Calculated properties

1. Si(100)-2×1 surface saturated with H–Si–Si–OH dimers, all oriented the same way within a row, F atom (in a molecule with no bond to the surface; bonded to Cl; accepting an H bond from O; one of 2 alike) of intact adsorbed ClF3, coverage 0.85 per nm²: r2SCAN on r2SCAN+rVV10 geometries (remark: the surface is metastable, as it has a lower form; at best metastable, as a reacted form is lower; less sure, as electrons probably drifted into a level that the hole pulls down) QTAIM charge of F in the presence of the core hole, including the hole's charge 0.02 e, change in adsorbate Bader electron population from the ground state to the core-hole state (overestimates electron transfer) 0.34